DFT results

According to PBEsol, rhombohedral HgInPS (space group R3m) has an incompressibility of 63 GPa.

According to PET-MAD-S 1.6 (machine-learned potential), rhombohedral Pd3Pb4 (space group R-3m) has an incompressibility of 73 GPa.

According to PET-OMat-S (machine-learned potential), tetragonal Os4FeGa5 (space group P4/mmm) has an incompressibility of 188 GPa.

According to SevenNet-l3i5 (machine-learned potential), tetragonal BaLaTi2C5 (space group P4/mmm) has an incompressibility of 148 GPa.

According to PBEsol, rhombohedral RbVS2 (space group R-3m) has an incompressibility of 60 GPa.

According to PET-OMAD-S (machine-learned potential), trigonal HfMo2Si2C5 (space group P3m1) has an incompressibility of 195 GPa.

At the r2SCAN level, hexagonal Sc2PSb (space group P63/mmc) shows an incompressibility of 85 GPa.

At the rVV10 level, Sn2GeZnSe4 (space group Pm) shows an incompressibility of 24 GPa.